Computed values

non-crystalline SiO2 with 4.1 surface OH groups per square nanometer, reaction [C4H12NSi]* + Mo(PhEt)2 → [C4H12NSi]Mo(PhEt)* + PhEt (Mo(PhEt)2 = bis(ethylbenzene)molybdenum) at a full inhibitor layer of bis(dimethylamino)dimethylsilane (bound by SiMe2(NMe2)2 + H* → SiC4H12N* + C2H7N; 2.1 per nm²), cell footprint 1.45 nm²
functional: ωB97M-V//r2SCAN+rVV10
remark: not checked against measurements; from a constrained structure, not a true saddle; one patch of a glass that a learned potential made; the slab has a lower form
transition-state energy relative to the separated reactants: 1.13 eV
reaction barrier from the adsorbed state: 2.14 eV